DFT results

| Formula | Space group | System | Method | Result |
|---|---|---|---|---|
| ordered Ta$_{0.5}$Nb$_{0.5}$P | Pc | - | PET-OMAD-S (machine-learned potential) | formation energy -1.07 eV/atom |
| Cu1 O2 Zn1 | - | thin film exposing the (110) face, about 8 Å thick ({110} on the underlying tetragonal axes), with Mg for the outermost Cu | HSE03 | ionization potential 5.75 eV |
| rocksalt silver(I) chloride(001) | Fm-3m | 8.4 Å film | MACE-MPA-0+D3(BJ) (machine-learned potential) | surface energy 0.37 J/m2 |
| ordered Hf$_{0.5}$Zr$_{0.5}$O$_{2}$ | - | thin film exposing the (001) face, about 8 Å thick ({101} on the underlying tetragonal axes), with Se for the outermost O | r2SCAN+rVV10 | ionization potential 6.80 eV |